Simulation summary

Q: What does r²SCAN on HSE06 geometries give for a Sc–Ti defect pair (Sc_Al–Ti_Al) in AlN (aluminum nitride) (charge 0, spin 1/2, about Cs symmetry, nucleus: Ti with 4 N at 1.96 to 2.04 Å, part of the defect and with the most spin) (remark: transition-metal guests' couplings missed their lab check; the orbital term is left out, and may be large; in a test radical the isotropic part was over 25% off the all-electron value)?
A: The dipolar hyperfine constant T for ⁴⁷Ti (A∥ = a_iso + 2T) is 12.0 MHz.

Task: estimate the r²SCAN on HSE06 geometries result for a S–Ti defect pair (S_C–Ti_Si) in 4H-silicon carbide (P63mc, No. 186) (4H polytype, charge +1, spin 1/2, on the quasi-cubic site of C and the quasi-cubic site of Si, about Cs symmetry, nucleus: Ti with 4 C at 1.97 to 2.40 Å, 1 S at 2.39 Å and 1 Si at 2.64 Å, part of the defect and with the most spin) (remark: transition-metal guests' couplings missed their lab check; not fully relaxed; the orbital term is left out, and may be large; in a test radical the isotropic part was over 25% off the all-electron value).
Answer: dipolar hyperfine constant T for ⁴⁷Ti (A∥ = a_iso + 2T) 10.1 MHz